PBE+D3(BJ) predicts that MgBrI in P3m1 (+1.6% uniaxial strain along [11-20]) has a strain energy of 1.072 meV atom⁻¹ and a uniaxial tensile stress (negative in compression) of 0.737 GPa. GFN1-xTB (tight binding) gives rutile TiO2 (+2.4% biaxial strain in (100), no Poisson relaxation) a strain energy of 11.46 meV atom⁻¹ and an avg. in-plane stress (+ = tension) of 7.870 GPa. r2SCAN predicts that MoP in P63/mmc (+3% uniaxial strain along [1-100], other dimensions held) has a strain energy of 13.78 meV atom⁻¹ and a uniaxial tensile stress (negative in compression) of 9.913 GPa. PET-OMat-S (machine-learned potential) predicts that calcite CaCO3 in #167 (+1.6% biaxial strain in (0001), no Poisson relaxation) has a strain energy of 3.933 meV atom⁻¹ and an avg. in-plane stress (+ = tension) of 2.991 GPa. r2SCAN predicts that an ultrathin sheet of GeBrI (+1.5% in-plane biaxial strain) has a strain energy of 2.229 meV atom⁻¹ and an average in-plane stress σ2D (+ tensile, − compressive) of 0.485 N/m. MACE-MPA-0 (machine-learned potential) predicts that Pb4SSe2Te in Cm (+0.75% biaxial strain in the (100) plane) has a strain energy of 0.598 meV atom⁻¹ and an avg. in-plane stress (+ = tension) of 0.409 GPa. PET-OMat-S (machine-learned potential) gives an ultrathin sheet of SnO (uniaxial ε = -1.5% along the shortest lattice translation) a strain energy of -0.028 meV atom⁻¹ and a σ2D (uniaxial, tensile positive) of -0.007 N/m. PBE predicts that wurtzite AlN in P63mc (+1.5% biaxial strain in the (0001) plane, other dimensions held) has a strain energy of 6.861 meV atom⁻¹ and an avg. in-plane stress (+ = tension) of 7.073 GPa.